DFT results

With r²SCAN-D4//ωB97X-D3(BJ), we obtain for gas-phase SiHCl3 activation by Pt(CH2CHCH2)2 through oxidative addition to yield PtH(CH2CHCH2)2(SiCl3) (remark: the same calculation in ωB97M-V missed its lab check on transition metals' reaction enthalpies) a reaction enthalpy at 298 K of -53.2 kJ/mol.
Calculations on oxygen interstitial near the heterointerface of an amorphous ZrO2 film on amorphous SiO2 (0.4 Å past interface 1 into the amorphous ZrO2, for q = +2 bound to 1 O + 1 Zr, for q = -2 bound to 1 Si + 1 Zr) with HSE (remark: one site in one model) yield a net spin moment (charge state 0) of 0.00 μB, a length of the O atom's shortest bond, to O (charge state 0) of 1.441 Å and an intrinsic atomic orbital (IAO) charge of the O atom (charge state 0) of -0.39 e.
With rev-vdW-DF2, we obtain for an ordered monolayer of the phosphonic acid C11H26NO3P (R-PO(OH)2 → RPO3H* + ½ H2, R = 11-aminoundecyl) on bare Al(111) (4.15 molecules per nm², 2 per cell) (remark: this kind of calculation missed its lab check) a monolayer thickness (from the uncoated surface's top atom to the molecules', not counting H) of 14.0 Å.
With HSE, we obtain for the (Ti_Al + Be_Al) complex in AlN (charge -1, spin 1/2, about Cs symmetry, nucleus: Al with 4 N at 1.87 to 1.92 Å, 3.26 Å from the atom with the most spin, mean of 2 alike) (remark: the isotropic part lacks core polarization) a principal ²⁷Al hyperfine value (smallest in size) of 9.40 MHz, a principal ²⁷Al hyperfine value (middle in size) of 10.2 MHz and a principal ²⁷Al hyperfine value (largest in size) of 12.7 MHz.